Calculated properties

Crystal & Symmetry & System & Method & Remark & Result \\
\hline
La4Pt3Cu & Pmm2 & - & HSE06 & - & density of states within about 0.4 eV of the Fermi level 0.676 states/eV per atom \\
BaLaPt8B2 & P6/mmm & neutral Pt vacancy (6-fold site), 36-atom cell & r²SCAN+SOC & - & density of states within about 0.4 eV of the Fermi level 0.388 states/eV per atom \\
cubic Laves phase PuIr₂ & - & substitutional tantalum impurity at the plutonium site, 1-in-8 replacement & HSE06 & - & density of states within about 0.4 eV of the Fermi level 0.597 states/eV per atom; spin polarisation near the Fermi level 15.08 %; net spin moment of the cell 34.8 μB; largest spin moment on one atom 4.843 μB \\
Hf₂Zr₂NbN₅ & I4mm, No. 107 & substitutional phosphorus impurity at the nitrogen site (next to 4 Hf and 2 Zr), 1-in-25 replacement & BEEF-vdW & - & density of states within about 0.4 eV of the Fermi level 0.326 states/eV per atom \\
La₃Pt₂In₃ & P6̄2m, No. 189 & - & r2SCAN & - & density of states within about 0.4 eV of the Fermi level 0.597 states/eV per atom \\
InSnSb & P3m1, No. 156 & substitutional lead impurity at the indium site, 1-in-9 replacement & optB88-vdW & doubtful & density of states within about 0.4 eV of the Fermi level 0.493 states/eV per atom \\
KBa₃Nb₄O₁₂ & P4/mmm, No. 123 & substitutional carbon impurity at the oxygen site (site 3 of 3), 1-in-24 replacement & HSE06 & - & density of states within about 0.4 eV of the Fermi level 0.159 states/eV per atom \\
Co₂AuSe₄ & I4₁/amd, No. 141 & neutral boron interstitial, 28-atom simulation cell & AM05 & - & density of states within about 0.4 eV of the Fermi level 0.459 states/eV per atom \\